First-principles data

When a (11-20)-oriented surface of ordered In0.5Al0.5P [P3m1, No. 156] (10.0 Å thick) is calculated with HSE06@PBE, the CBM depth below vacuum is 3.73 eV.
When a (11-20)-oriented surface of ordered Ga0.4Al0.6As [R3m, No. 160] (4.1 Å thick) is calculated with LDA, the CBM depth below vacuum is 3.77 eV.
When a (110)-oriented surface of chalcopyrite CGSe [I-42d, No. 122] (6.0 Å thick) is calculated with HSEsol, the CBM depth below vacuum is 4.54 eV. In experiments on CuGaSe2 (I-42d), the electron affinity is 4 eV.
When a (100)-oriented surface of C1 Li1 [Immm, No. 71] (5.4 Å thick) is calculated with PBE, the CBM depth below vacuum is 2.58 eV.